HfTi3Zn8 [P3m1], neutral Zn-on-Ti antisite (next to 4 Ti and 12 Zn), 36-atom cell
functional: DFT-r2SCAN
density of states within about 0.4 eV of the Fermi energy: 0.459 states/eV per atom
spin polarization ratio near the Fermi energy: 1.35 %
net spin magnetization integrated over the cell: 13.63 μB
largest local spin magnetic moment μ_spin: 1.476 μB

ZrNiCuZn [F-43m], neutral Cu vacancy, 32-atom cell
functional: DFT-HSE06
density of states within about 0.4 eV of the Fermi energy: 0.583 states/eV per atom

TaNbC2 [P-6m2], Mn substituting for Nb, 1 in 8
functional: DFT (LDA)
density of states within about 0.4 eV of the Fermi energy: 0.423 states/eV per atom
spin polarization ratio near the Fermi energy: 3.07 %
net spin magnetization integrated over the cell: 3.227 μB
largest local spin magnetic moment μ_spin: 2.811 μB

Nb1 Ta1 W6 [P4/mmm], neutral vacant niobium site (Va_{Nb}), calculated in a cell of 32 atoms
functional: DFT-PBEsol
density of states within about 0.4 eV of the Fermi energy: 0.549 states/eV per atom

ScNb2Si2 [P4/mbm], neutral Si vacancy, 30-atom cell
functional: DFT (LDA)
density of states within about 0.4 eV of the Fermi energy: 0.677 states/eV per atom

Rh3Ni [Pm-3m], Zn substituting for Ni, 1 in 8
functional: DFT-HSE06
density of states within about 0.4 eV of the Fermi energy: 0.709 states/eV per atom
spin polarization ratio near the Fermi energy: -29.00 %
largest local spin magnetic moment μ_spin: 1.234 μB

Fe7 Ni6 Pt1 [P4/mmm]
functional: DFT-r2SCAN
density of states within about 0.4 eV of the Fermi energy: 0.624 states/eV per atom
spin polarization ratio near the Fermi energy: -55.02 %
largest local spin magnetic moment μ_spin: 2.939 μB

anti-NiAs-type niobium nitride, fluorine incorporated on the nitrogen sublattice (F_{N}), 1 in every 18 substituted
functional: SOGGA
density of states within about 0.4 eV of the Fermi energy: 0.255 states/eV per atom

D019 MoIr3
functional: rev-vdW-DF2
density of states within about 0.4 eV of the Fermi energy: 0.638 states/eV per atom

Ru2Al3 [I4/mmm], As substituting for Ru, 5.56% As
functional: DFT-r2SCAN
density of states within about 0.4 eV of the Fermi energy: 0.239 states/eV per atom

Fe4 Mn1 W1 [F-43m]
functional: N12
density of states within about 0.4 eV of the Fermi energy: 1.282 states/eV per atom
spin polarization ratio near the Fermi energy: -12.65 %
largest local spin magnetic moment μ_spin: 2.829 μB

Pd15 Se1 Te16 [P-3m1]
functional: AM05
density of states within about 0.4 eV of the Fermi energy: 0.539 states/eV per atom

In2 N1 Sc6 [Fm-3m], neutral vacant indium site (Va_{In}), calculated in a cell of 36 atoms
functional: DFT-r2SCAN
density of states within about 0.4 eV of the Fermi energy: 0.938 states/eV per atom

La2Ir4RhGe3 [P-4m2], neutral La-on-Ir antisite (site 3 of 3), 30-atom cell
functional: SCAN+rVV10
density of states within about 0.4 eV of the Fermi energy: 0.536 states/eV per atom

TiAl2 [Cmmm], Sb substituting for Ti, 1 in 12
functional: DFT-HSE06
density of states within about 0.4 eV of the Fermi energy: 0.353 states/eV per atom

Ga3 Ir4 La2 Sc1 [C222], palladium incorporated on the iridium sublattice (Pd_{Ir}) (site 3 of 3), 1 in every 12 substituted
functional: DFT-HSE06
density of states within about 0.4 eV of the Fermi energy: 0.416 states/eV per atom

CaRh2Ge2 [P4/nmm], neutral Rh vacancy (5-fold site), 30-atom cell
functional: DFT-r2SCAN
density of states within about 0.4 eV of the Fermi energy: 0.415 states/eV per atom

Au4 La1 Mg1 Zn2 [R-3m], neutral vacant magnesium site (Va_{Mg}), calculated in a cell of 32 atoms
functional: r2SCAN+SOC
density of states within about 0.4 eV of the Fermi energy: 0.408 states/eV per atom

nickel monoaluminide [P-3m1]
functional: DFT-r2SCAN
density of states within about 0.4 eV of the Fermi energy: 1.054 states/eV per atom

MgTi4S8 [R-3m]
functional: DFT (LDA)
density of states within about 0.4 eV of the Fermi energy: 0.442 states/eV per atom

La8 Pt2 Ru3 [P-1], neutral vacant ruthenium site (Va_{Ru}) (6-fold site), calculated in a cell of 26 atoms
functional: DFT-PBEsol
density of states within about 0.4 eV of the Fermi energy: 0.818 states/eV per atom

Co5 Nb1 [F-43m], tantalum incorporated on the niobium sublattice (Ta_{Nb}), 1 in every 4 substituted
functional: DFT (LDA)
density of states within about 0.4 eV of the Fermi energy: 1.510 states/eV per atom
spin polarization ratio near the Fermi energy: -57.19 %
net spin magnetization integrated over the cell: 20.15 μB
largest local spin magnetic moment μ_spin: 1.507 μB

kotulskite (palladium monotelluride) [P63/mmc], bismuth incorporated on the palladium sublattice (Bi_{Pd}), 12.5% Bi-doped
functional: LDA (VWN)
density of states within about 0.4 eV of the Fermi energy: 0.556 states/eV per atom

Cu2 Ni1 Zn3 [P-3m1]
functional: DFT-r2SCAN
density of states within about 0.4 eV of the Fermi energy: 0.336 states/eV per atom

In4Au3SnBi [P3m1]
functional: DFT (LDA)
density of states within about 0.4 eV of the Fermi energy: 0.376 states/eV per atom

Ca3LaNi8 [R3m], neutral Ni vacancy (site 1 of 4), 36-atom cell
functional: r2SCAN+rVV10
density of states within about 0.4 eV of the Fermi energy: 0.741 states/eV per atom

C3 N2 Nb1 Ti4 [R-3m], chromium incorporated on the titanium sublattice (Cr_{Ti}) (site 1 of 2), 1 in every 16 substituted
functional: DFT-r2SCAN
density of states within about 0.4 eV of the Fermi energy: 0.290 states/eV per atom
spin polarization ratio near the Fermi energy: -2.87 %
net spin magnetization integrated over the cell: 2.044 μB
largest local spin magnetic moment μ_spin: 2.221 μB

Nb1 S2 Se2 W1 [P3m1]
functional: GFN1-xTB (tight binding)
density of states within about 0.4 eV of the Fermi energy: 0.585 states/eV per atom

Co4 Nb1 Zr1 [F-43m], tungsten incorporated on the zirconium sublattice (W_{Zr}), 1 in every 4 substituted
functional: DFT (LDA)
density of states within about 0.4 eV of the Fermi energy: 1.526 states/eV per atom
spin polarization ratio near the Fermi energy: -11.03 %
net spin magnetization integrated over the cell: 5.809 μB
largest local spin magnetic moment μ_spin: 0.549 μB

C15 LaRh2 [Fd-3m], nickel incorporated on the rhodium sublattice (Ni_{Rh}), 1 in every 16 substituted
functional: DFT-HSE06
remark: doubtful: the average over energy may be far from the value at the Fermi level itself, and can even change the other way
density of states within about 0.4 eV of the Fermi energy: 0.398 states/eV per atom

Hf1 Nb1 O6 Pb2 [I4mm]
functional: DFT-PBEsol
density of states within about 0.4 eV of the Fermi energy: 0.383 states/eV per atom

Co1 Ir1 W2 [P4/mmm], copper incorporated on the cobalt sublattice (Cu_{Co}), 1 in every 8 substituted
functional: r2SCAN+rVV10
density of states within about 0.4 eV of the Fermi energy: 0.510 states/eV per atom